{"compound": "Al2ZnGeN4", "space_group": "Pmn21, No. 31", "system": "(210) face", "method": "r²SCAN+rVV10", "surface energy γ [J/m2]": 2.35}
{"compound": "In5RuLa", "space_group": "P4/mmm, No. 123", "method": "r²SCAN", "G-modulus [GPa]": 43, "tensile modulus [GPa]": 109}
{"compound": "Zr3Te", "space_group": "I-4, No. 82", "system": "(110) face", "method": "the study of adsorption in BEEF-vdW (on RPBE's structures)", "Bayesian error estimate σ for the adsorption energy of hydrogen (BEEF-vdW) [eV]": 0.06}
{"compound": "HfCa3Si2O9", "space_group": "P21/c, No. 14", "method": "r²SCAN", "density [g/cc]": 4.26, "ΔE vs. competing phases [meV/atom]": -9, "cohesive energy [eV per atom]": 6.58}